DFT results

monoclinic hafnium oxide (No. 14), C dopant on an O site paired with a Cu interstitial, charge 0, spin 1/2, on the O site with 4 Hf at a mean 2.20 Å, about C1 symmetry, nucleus: O with 1 Cu at 1.98 Å and 3 Hf at 2.11 to 2.20 Å, 3.04 Å from the atom with the most spin by r2SCAN on HSE06 geometries (remark: in a test radical the isotropic part was over 25% off the all-electron value) → ¹⁷O A_iso -5.35 MHz, anisotropic part b of the ¹⁷O hyperfine interaction (A∥ = a_iso + 2b) -3.51 MHz
monoclinic ZrO2 (P21/c), Os on Zr's site, charge 0, spin 1, about C1 symmetry, nucleus: O with 1 Os at 2.05 Å and 3 Zr at 2.18 to 2.33 Å, 2.05 Å from the atom with the most spin by HSE06 → ¹⁷O A_iso -5.34 MHz, anisotropic part b of the ¹⁷O hyperfine interaction (A∥ = a_iso + 2b) 3.83 MHz, nuclear quadrupole coupling constant of ¹⁷O -2.76 MHz, η_EFG 0.24, N↑ − N↓ in the atom's Voronoi cell 0.087 electrons, s-projected spin magnetization within the atom's PAW sphere 0.001 electrons